{"compound": "Sb4SSe3Te2", "space_group": "Cm", "system": "neutral S-on-Sb antisite (site 2 of 4), 30-atom cell, from the pure elements", "method": "MACE-MPA-0+D3(BJ) (machine-learned potential)", "formation energy [eV]": 1.28}
{"compound": "Zr3TiCo2Ge2", "space_group": "Pm", "method": "PET-OMat-S (machine-learned potential)", "Debye characteristic temperature from elastic data [K]": 376.3}
{"compound": "PdSn6Bi2", "space_group": "P31m", "system": "cadmium substituting for bismuth, substituted fraction x = 1/6", "method": "HSE06", "electronic DOS in a window of about ±0.4 eV centered on the Fermi energy [states/eV per atom]": 0.373}
{"compound": "Ba2MnS3", "space_group": "Pnma", "system": "neutral vacant manganese site, 48-atom cell, μi = μi(pure element)", "method": "r2SCAN+rVV10", "remark": "not the ground state; doubtful: it includes the strain energy of another functional's geometry", "formation energy [eV]": 3.62}
{"compound": "HgGaSbTe", "space_group": "R3m", "system": "(11-20) surface plane, 4.4 Å thin film", "method": "HSE06", "ionization potential [eV]": 5.47}
{"compound": "Cs3AuGe4", "space_group": "Pmmn", "system": "(100) surface plane, 10.7 Å thin film", "method": "HISS", "remark": "doubtful: it includes the strain energy of another functional's geometry", "surface energy per unit area [J m⁻²]": 0.29}
{"compound": "Li4Ba4Bi3Sb", "space_group": "I4mm", "method": "HSE06", "calculated density [g/cm³]": 5.718, "mean nearest-neighbor separation [Å]": 3.129, "lattice constant a [Å]": 7.080, "lattice parameter c [Å]": 15.36, "mean interatomic distance between bismuth and its 4 nearest neighbouring atoms [Å]": 2.992, "mean interatomic distance between antimony and its 4 nearest neighbouring atoms [Å]": 2.941}
{"compound": "Fe8N", "system": "(101) film, about 8 Å thick, with Mn for the outermost Fe", "method": "HSE06", "remark": "doubtful", "work function Φ [eV]": 4.33}
{"compound": "PtSSe", "system": "Te substituting for Se (site 3 of 4) in a sheet, 1 in 12", "method": "r²SCAN", "energy of substitution [eV]": 0.20}
{"compound": "MoIr5Al4", "space_group": "P4/mmm", "method": "PET-MAD-S 1.6 (machine-learned potential)", "G_VRH [GPa]": 127.0, "VRH-averaged elastic modulus E [GPa]": 319.5, "C11 [GPa]": 395.9, "C12 [GPa]": 106.1, "C13 [GPa]": 167.8, "C33 [GPa]": 306.5}
{"compound": "TaCo3", "space_group": "I4/mmm", "system": "molybdenum substituting for tantalum, 12.5% Mo doping", "method": "PBEsol", "lattice constant a [Å]": 3.595, "lattice parameter c [Å]": 7.237, "mean dopant–neighbour distance over the 12 closest atoms [Å]": 2.518, "ΔV/V (per-atom volumes) [%]": -0.639}
{"compound": "Mo5RuPtAl", "space_group": "Pmm2", "method": "PBEsol", "electronic DOS in a window of about ±0.4 eV centered on the Fermi energy [states/eV per atom]": 0.617}